First-principles data

| compound | space group | system | functional | minimum Ru–Te interatomic distance in charge state +2 [Å] | Ru dopant offset from the lattice site at q = +2 [Å] | minimum Ru–Te interatomic distance in charge state +1 [Å] | Ru dopant offset from the lattice site at q = +1 [Å] | minimum Ru–Te interatomic distance in charge state 0 [Å] | Ru dopant offset from the lattice site at q = 0 [Å] |
|---|---|---|---|---|---|---|---|---|---|
| zinc-blende CdTe | F-43m | Ru on Cd's site | r2SCAN+rVV10 | 2.56 | 0.08 | 2.59 | 0.07 | 2.61 | 0.02 |